* 2×1-reconstructed clean Si(001), reaction AsH2C(CH3)3(g) → AsHC(CH3)3* + H* (dissociative adsorption) at the two atoms of one dimer (bare Ge and bare Ge), surface supercell of 2.36 nm²: transition-state theory on r²SCAN+rVV10 (remark: this method missed its lab check on barriers) log10 of the rate constant of crossing the barrier in s⁻¹ (from the adsorbed state, 400 °C) 7.5, log10 of the rate constant of crossing the barrier in s⁻¹ (from the adsorbed state, 600 °C) 8.7, log10 of the rate constant of crossing the barrier in s⁻¹ (from the adsorbed state, 800 °C) 9.5, log10 of the rate constant of crossing the barrier in s⁻¹ (from the adsorbed state, 1000 °C) 10.0
* Si2CN4 (Aea2), B on Si's site, with the pure elements as reservoirs: rev-vdW-DF2 with HSE06 band edges (remark: not checked against measurements) formation energy with Fermi level in mid gap 0.98 eV, most stable charge with Fermi level in mid gap -1 e
* O interstitial in amorphous InGaZnO4, electron chemical potential at the CBM, ½O2 as the reservoir: DD-PBE0 (remark: a learned potential made the glass; not checked against measurements, and a related check on crystals missed) standard deviation over sites of the formation energy (charge 0) 0.20 eV, standard deviation over sites of the formation energy (charge -2) 0.31 eV
* complex of one oxygen vacancy and 2 hydrogen atoms near the a-Al2O3/a-SiO2 interface, a-Al2O3 side of interface 1, d = 0.6 Å: HSE06 (remark: one site in one model; a lower structure may be missing; includes a wider rearrangement of the stack; not checked against measurements) binding energy (positive if bound) relative to 2 free H atoms (charge +2 before and after) 5.81 eV
* vapor-phase conversion of TaBr5 and Al(CH3)3 into Ta(CH3)Br4 and Al(CH3)2Br by exchange of ligands: PW6B95-D3(BJ)//ωB97X-D3(BJ) (remark: not checked against measurements) reaction enthalpy at 298 K -37.3 kJ/mol
* the gas-phase ion-pair formation e⁻ + IrI(CO)2 → Ir(CO)2⁺ + I⁻ + e⁻: ωB97M-V//ωB97X-D3(BJ) (remark: not checked against measurements; a ground state's spin is unsure) thermochemical threshold energy at 0 K 8.11 eV
* amorphous SiO2 with 4.1 Si-CH3 per nm², recoil ejection of Si(CH3)2 from the surface, kick along the outward normal to the group Si(CH3)2 as a whole, which has 2 Si-O bonds to the surface and whose Si lies 2.64 Å below the highest atom, 1.45 nm² cell at 0 K, one trajectory after a recoil of 15.83 eV: r²SCAN molecular dynamics (remark: a learned potential made the glass) gain in potential energy (at 7.45 fs) 1.96 eV, gain in potential energy (at 15.94 fs) 4.49 eV, gain in potential energy (at 24.02 fs) 5.93 eV, gain in potential energy (at 35.1 fs) 6.97 eV, gain in potential energy (at 46.32 fs) 7.63 eV, gain in potential energy (at 57.96 fs) 8.40 eV
* monoclinic HfO2 (P21/c), interstitial Co, charge 0, spin 1/2, about C1 symmetry, nucleus: Hf with 7 O at 2.10 to 2.26 Å and 1 Co at 2.75 Å, 2.75 Å from the atom with the most spin: HSE06 (remark: hardly checked against measurements for such a metal; the orbital term is left out, and may be large; the isotropic part lacks core polarization) isotropic ¹⁷⁷Hf hyperfine coupling a -4.92 MHz, axial ¹⁷⁷Hf hyperfine coupling b (A∥ = a + 2b) -4.55 MHz
* Si at the Σ3 (110) twist grain boundary in bcc Mo, 1.19 solute atoms per nm²: r2SCAN (remark: this method missed its lab check) segregation energy from its most stable site in bulk Mo (negative if bound) (most stable site) -0.13 eV
* bare W(110) slab, reaction [C2H5O]* + MoOCl4 → Cl* + [C2H5O]MoOCl3 at a full inhibitor layer of ethanol (bound by EtOH → C2H5O* + ½ H2; 6.7 per nm²), 1.48 nm² surface unit cell, gas-phase pressure of 10 Pa: transition-state theory on rev-vdW-DF2//r²SCAN+rVV10 (remark: not checked against measurements; a lower path may exist; each molecule is taken to wait as the bound ion; with estimated vibrations) log10 of the reaction probability per collision (400 °C) 0.0
* wurtzite-structure AlN containing 25 at.% magnesium and 12.5 at.% tantalum relative to total cations, (0001) film, +2% biaxial strain, Al30Mg12Ta6N48 SQS cell, homogeneous polarization switching via the h-BN-like structure: LDA (remark: not checked against measurements) switching barrier 68.7 meV per formula unit, energy of the reversed state relative to the start, with the dopants left in place -1.1 meV per formula unit, spontaneous polarization (half the charge switched along c) 107.6 μC/cm²
* gaseous YCl3(NCMe)⁺, doublet, cation of: (acetonitrile)trichloroyttrium: ωB97X-D3(BJ) Hirshfeld charge on the Y atom 0.89 e, least positive Hirshfeld charge on one Cl atom -0.22 e, most positive Hirshfeld charge on one Cl atom -0.01 e, Hirshfeld charge on the acetonitrile ligand 0.36 e, Hirshfeld spin population on the Y atom 0.01, lowest Hirshfeld spin population on one Cl atom 0.00
* bare Pt(111), HfCl4 adsorbed on a full inhibitor layer of acetic acid (bound by AcOH → C2H3O2* + ½ H2; 7.2 per nm²), less one molecule per cell,, 1.67 nm² cell: r²SCAN+rVV10 (remark: not checked against measurements) molecular adsorption energy (negative if bound) -1.20 eV
* reaction Mo(Cp)* → Mo* + (Cp)* on Mo/N-terminated β-Mo2N(001): harmonic transition-state theory on rev-vdW-DF2 (remark: this method missed its lab check on barriers; no saddle, and the path may rise further) log10 of the forward rate constant in s⁻¹ (200 °C) 2.5, log10 of the forward rate constant in s⁻¹ (300 °C) 4.3, log10 of the forward rate constant in s⁻¹ (400 °C) 5.6, log10 of the backward rate constant in s⁻¹ (300 °C, per site at unit coverages) 10.5
* wet-etch step in which aqueous NH2O⁻ breaks the Si-Ge bond of the SiGe cluster model Si(GeH3)(OH)2-GeH3, microsolvated by 3 extra waters, 1 mol/L etchant, associative route: B3LYP-D4/C-PCM (remark: this method missed its lab check; ωB97M-V's barriers for Ge and SiGe are far above those from measured etch rates) Gibbs energy rise at 25 °C (between the two points that set ωB97M-V's barrier) 53.4 kJ/mol
* intermediate in the gas-phase ligand-exchange reaction YCl3 + AlH3 → YHCl2 + AlH2Cl, singlet state, after bond formation but before bond cleavage: PBE0-D3(BJ)//ωB97X-D3(BJ) (remark: not checked against measurements) enthalpy at 298 K relative to the separated reactants -152.1 kJ/mol